DFT results

Task: estimate the PBEsol+DMFT result for tetragonal Ni3PtFe2Re4 [P4mm].
Answer: maximum long-time d-shell magnetic moment in the paramagnetic phase 1.680 μB and largest unscreened (instantaneous) d-shell local moment 2.212 μB

Q: What does PBEsol+DMFT give for monoclinic Cu3Pt2Co2 [C2/m] ((001)-plane biaxial strain: +1.5%)?
A: The maximum long-time d-shell magnetic moment in the paramagnetic phase is 1.455 μB, the largest unscreened (instantaneous) d-shell local moment is 1.808 μB and the mass enhancement m*/m is 5.344.

Task: estimate the PBEsol+DMFT result for rhombohedral RhO2 [R-3m] (at the lattice parameters of CoO2).
Answer: maximum long-time d-shell magnetic moment in the paramagnetic phase 0.318 μB, largest unscreened (instantaneous) d-shell local moment 1.350 μB and mass enhancement m*/m 1.304

Q: What does PBEsol+DMFT give for rhombohedral Cu2NiCo2 [R-3m]?
A: The maximum long-time d-shell magnetic moment in the paramagnetic phase is 0.896 μB, the largest unscreened (instantaneous) d-shell local moment is 1.622 μB and the mass enhancement m*/m is 2.328.